Q: What does r²SCAN give for Na₂Rb₃CsO₆ (Pmm2) (remark: doubtful: the cell and its end members may not have kept one structure)?
A: The alloy formation enthalpy from the Pmmn parent compounds CsRbO₂ and RbNaO₂ is 38.67 meV atom⁻¹.

Q: What does r²SCAN+D3(BJ)-ATM give for the (001) facet of rock salt HfN (13.6 Å film)?
A: The E_vac − E_F is 2.1 eV.
Experiment gives HfN (Fm-3m) a work function of 3.7 eV.

Task: estimate the PBE+D3(BJ) result for a sheet of Mo2SSe3 (P2/m) (1 layer).
Answer: calculated VBM–CBM gap 1.6 eV

Task: estimate the MACE-MPA-0+D3(BJ) (machine-learned potential) result for Ga₂AsSb (Pmc2₁).
Answer: ΔE_f -0.2 eV atom⁻¹